Calculated properties

According to DFT-r2SCAN, monoclinic Cs₂Hg₃SiTe₆ (C2/c) has a rigidity modulus of 7 GPa and an E-modulus of 19 GPa. At the DFT-r2SCAN level, In5S7 (C2/m) shows a net magnetic moment μ of 0.00 μ_B/atom. At the r2SCAN+rVV10 level, (NO)(AsF6) (R3) shows a B0 of 18 GPa. According to DFT-r2SCAN, GaSbO4 (Cmmm) has a B0 of 207 GPa. At the HSE06+D3 level, orthorhombic RbInI₂ (Pnma) shows a net magnetic moment μ of 0.00 μ_B/atom. According to a learned potential, Reuss's bound at 300 K, on a structure that the potential relaxed and DFT didn't, Mo2Si2O7 (C2/m) has a Reuss-averaged bulk modulus BR at 300 K (ML potential) of 180.0 GPa. At the DD-r2SCANH level, orthorhombic MgAlB₆ (Cmce) shows a DD-r²SCANH Eg(min. direct) − Eg(fundamental) of 0.18 eV. According to G₀W₀@r2SCAN (with r2SCAN's spin-orbit coupling added), orthorhombic TlAuS (Cmcm) has a smallest direct bandgap in single-shot GW (G₀W₀) with spin–orbit effects of 1.15 eV and a smallest vertical gap minus band gap by single-shot GW including spin-orbit effects of 0.03 eV. At the DFT-r2SCAN level, tetragonal Ag₂MgSiTe₄ (I4̄2m) (temperature: 300) shows a r2SCAN BTE lattice thermal conductivity along c at 300 K of 0.91 W/m·K. According to DFT-r2SCAN, the tetragonal ordered HgGe₀.₅Si₀.₅P₂(110) surface (I4̄) has a specific surface energy of 0.83 J/m2. According to DFT-r2SCAN, CdP2 (Pna21) has a crystal density of 4.13 g/cm^3, an energy above the convex hull of competing phases of -45 meV/atom and a cohesive energy of 2.82 eV per atom. Experimentally, it has a density of 4.19 g/cm³ (α, single crystal, directly measured density). At the r2SCAN+rVV10 level, the triclinic ReTe₂(001) surface (P1̄) shows an ionization energy of 4.78 eV. At the r2SCAN+U level, orthorhombic MoO₃ (Ima2) shows an enthalpy of formation of -1.89 eV per atom. As measured, MoO3 (orthorhombic, Pnma) has a formation enthalpy of -745.17 kJ/mol (298.15 K, combustion calorimetry). At the DFT-r2SCAN level, the cubic Ti₃W(110) surface (Fm3̄m) shows a specific surface energy of 2.06 J/m2. At the DFT-r2SCAN level, rhombohedral AuGaO₂ (R3̄m) shows a rigidity modulus of 60 GPa and an E-modulus of 162 GPa. At the DFT-r2SCAN level, RbNbO3 (Cc) shows an enthalpy of formation of -2.69 eV per atom. At the DFT-PBEsol level, tetragonal Pd₂Ag₁₁Zn₇ (P4/mmm) shows a crystal density of 10.03 g/cm^3 and a Fermi-level density of states of 0.33 per eV per atom. At the r2SCAN+U level, rhombohedral BaCo(SO₄)₂ (R3̄) shows an enthalpy of formation of -2.04 eV per atom. According to DFT-r2SCAN, orthorhombic LaCo₃O₆ (Cmcm) (temperature: 300) has a r2SCAN BTE lattice thermal conductivity along c at 300 K of 13.45 W/m·K. At the DFT-r2SCAN level, orthorhombic NaSrMg (Imma) shows a B0 of 17 GPa. According to r2SCAN+U, Nb3V5O20 (P4) (remark: without LO-TO splitting) has a highest optical phonon frequency at Γ of 1030 cm^-1. At the DFT-r2SCAN level, the (114) surface of TiAl3 (I4/mmm) shows a specific surface energy of 1.76 J/m2. At the DFT-HSE06 level, trigonal GaAsHBr (P3m1) shows a calculated min. direct gap of 1.98 eV and a calculated band gap including spin-orbit coupling of 1.84 eV. According to Boltzmann equation in PET-MAD, on a structure that the potential relaxed and DFT didn't, La2AsP (R-3m) (temperature: 300) has a Tr(κL)/3 at 300 K (BTE, ML interatomic potential) of 9.46 W/m·K, a lattice thermal conductivity along the most conductive direction at 300 K from the Boltzmann transport equation with a machine-learned potential of 10.67 W/m·K, a smallest principal value of the MLIP-based BTE lattice thermal conductivity tensor at 300 K of 8.85 W/m·K, a MLIP-based Boltzmann-transport lattice thermal conductivity anisotropy (highest/lowest direction) at 300 K of 1.21, an average isotopically pure lattice thermal conductivity at 300 K (BTE, machine-learning potential) of 9.46 W/m·K and a mean ratio of phonon linewidth to phonon frequency at 300 K from the Boltzmann equation with MLIP force constants of 0.99 %.